DFT results

formula, theory, remark, result
a-IGZO (In:Ga:Zn = 63:27:10), r²SCAN+rVV10, a learned potential made the glass; this method failed its lab check; its conductivities tend to be low, "thermal conductivity (Allen-Feldman, 600 K) 0.875 W/(m·K)"
"a-HfZrON (34.7 at.% Hf, 3.4 at.% Zr, 33.4 at.% O and 28.5 at.% N)", r²SCAN+rVV10, a learned potential made the glass; this method failed its lab check; its conductivities tend to be low, "thermal conductivity (Allen-Feldman, 600 K) 0.970 W/(m·K)"
"a-Se-Ge-Sb (16 at.% Ge and 13 at.% Sb, balance Se)", r²SCAN+rVV10, a learned potential made the glass; this method failed its lab check; its conductivities tend to be low, "thermal conductivity (Allen-Feldman, 600 K) 0.144 W/(m·K)"
amorphous aluminum silicon oxide (Si/(Al+Si) = 0.5), r²SCAN+rVV10, a learned potential made the glass; this method failed its lab check; its conductivities tend to be low, "thermal conductivity (Allen-Feldman, 600 K) 1.23 W/(m·K)"
"a-Se-As-Sb (11 at.% As and 10 at.% Sb, balance Se)", r²SCAN+rVV10, a learned potential made the glass; this method failed its lab check; its conductivities tend to be low, "thermal conductivity (Allen-Feldman, 600 K) 0.137 W/(m·K)"
"a-SiMgON (35.7 at.% Si, 2.7 at.% Mg, 37 at.% O and 24.7 at.% N)", r²SCAN+rVV10, a learned potential made the glass; this method failed its lab check; its conductivities tend to be low, "thermal conductivity (Allen-Feldman, 600 K) 1.31 W/(m·K)"
"a-C:H (47 at.% H, 1.715 g/cc)", r²SCAN+rVV10, a learned potential made the glass; this method failed its lab check; its conductivities tend to be low, "thermal conductivity (Allen-Feldman, 600 K) 1.14 W/(m·K)"
amorphous Si94Ca6 oxide, r²SCAN+rVV10, a learned potential made the glass; this method failed its lab check; its conductivities tend to be low, "thermal conductivity (Allen-Feldman, 600 K) 1.13 W/(m·K)"
amorphous Si33Ge32S35, r²SCAN+rVV10, a learned potential made the glass; this method failed its lab check; its conductivities tend to be low, "thermal conductivity (Allen-Feldman, 100 K) 0.232 W/(m·K); thermal conductivity (Allen-Feldman, 150 K) 0.266 W/(m·K); thermal conductivity (Allen-Feldman, 200 K) 0.282 W/(m·K); thermal conductivity (Allen-Feldman, 250 K) 0.291 W/(m·K); thermal conductivity (Allen-Feldman, 400 K) 0.303 W/(m·K); thermal conductivity (Allen-Feldman, 500 K) 0.306 W/(m·K)"
a-Zr-Si-O (cation ratio Zr:Si = 67:33), r²SCAN+rVV10, a learned potential made the glass; this method failed its lab check; its conductivities tend to be low, "thermal conductivity (Allen-Feldman, 100 K) 0.428 W/(m·K); thermal conductivity (Allen-Feldman, 150 K) 0.594 W/(m·K); thermal conductivity (Allen-Feldman, 200 K) 0.711 W/(m·K); thermal conductivity (Allen-Feldman, 250 K) 0.794 W/(m·K); thermal conductivity (Allen-Feldman, 400 K) 0.931 W/(m·K); thermal conductivity (Allen-Feldman, 500 K) 0.975 W/(m·K)"
"amorphous zirconium aluminum hafnium yttrium oxide (Al/(Zr+Al+Hf+Y) = 0.31, Hf/(Zr+Al+Hf+Y) = 0.11, Y/(Zr+Al+Hf+Y) = 0.11)", r²SCAN+rVV10, a learned potential made the glass; this method failed its lab check; its conductivities tend to be low, "thermal conductivity (Allen-Feldman, 600 K) 1.16 W/(m·K)"
amorphous Ta₂O₅-doped HfO₂ (11.1 mol% Ta₂O₅), r²SCAN+rVV10, a learned potential made the glass; this method failed its lab check; its conductivities tend to be low, "thermal conductivity (Allen-Feldman, 600 K) 0.934 W/(m·K)"
"a-SiAlON (30.1 at.% Si, 10 at.% Al, 29.4 at.% O and 30.6 at.% N)", r²SCAN+rVV10, a learned potential made the glass; this method failed its lab check; its conductivities tend to be low, "thermal conductivity (Allen-Feldman, 100 K) 0.474 W/(m·K); thermal conductivity (Allen-Feldman, 150 K) 0.747 W/(m·K); thermal conductivity (Allen-Feldman, 200 K) 0.954 W/(m·K); thermal conductivity (Allen-Feldman, 250 K) 1.11 W/(m·K); thermal conductivity (Allen-Feldman, 400 K) 1.38 W/(m·K); thermal conductivity (Allen-Feldman, 500 K) 1.48 W/(m·K)"
"amorphous titanium lanthanum hafnium oxide (La/(Ti+La+Hf) = 0.35, Hf/(Ti+La+Hf) = 0.17)", r²SCAN+rVV10, a learned potential made the glass; this method failed its lab check; its conductivities tend to be low, "thermal conductivity (Allen-Feldman, 600 K) 0.965 W/(m·K)"
"a-Se-S-Sb (34 at.% S and 19 at.% Sb, balance Se)", r²SCAN+rVV10, a learned potential made the glass; this method failed its lab check; its conductivities tend to be low, "thermal conductivity (Allen-Feldman, 600 K) 0.141 W/(m·K)"
"amorphous gallium silicon tungsten zinc oxide (Si/(Ga+Si+W+Zn) = 0.28, W/(Ga+Si+W+Zn) = 0.2, Zn/(Ga+Si+W+Zn) = 0.2)", r²SCAN+rVV10, a learned potential made the glass; this method failed its lab check; its conductivities tend to be low, "thermal conductivity (Allen-Feldman, 100 K) 0.348 W/(m·K); thermal conductivity (Allen-Feldman, 150 K) 0.444 W/(m·K); thermal conductivity (Allen-Feldman, 200 K) 0.505 W/(m·K); thermal conductivity (Allen-Feldman, 250 K) 0.547 W/(m·K); thermal conductivity (Allen-Feldman, 400 K) 0.620 W/(m·K); thermal conductivity (Allen-Feldman, 500 K) 0.645 W/(m·K)"